When rhombohedral Ti3Mo3Ga2 (#155) is calculated with r2SCAN, the electrons per atom (filled shells, Ga 4p) is 2.5 and the band centre from the Fermi level (filled shells, Ga 4p) is -2.75 eV.
We ran r²SCAN+rVV10 on cubic Ba3ZnO (#221) and found that its electrons per atom (filled shells, Ba 5p) is 5.9, its band centre from the Fermi level (filled shells, Ba 5p) is -14.31 eV, its electrons per atom (filled shells, Zn 3d) is 10, its band centre from the Fermi level (filled shells, Zn 3d) is -6.87 eV, its electrons per atom (filled shells, O 2p) is 5.3 and its band centre from the Fermi level (filled shells, O 2p) is -4.04 eV.